Calculated properties

At the DD-RSH-CAM level, Bi on Ga's site in zinc-blende GaP [F-43m] shows a distance from the Bi atom to its nearest neighbour, P (charge +2) of 2.56 Å, a displacement of the Bi atom from the lattice site (charge +2) of 0.07 Å, a distance from the Bi atom to its nearest neighbour, P (charge +1) of 2.60 Å, a displacement of the Bi atom from the lattice site (charge +1) of 0.01 Å, a distance from the Bi atom to its nearest neighbour, P (charge 0) of 2.63 Å and a displacement of the Bi atom from the lattice site (charge 0) of 0.35 Å.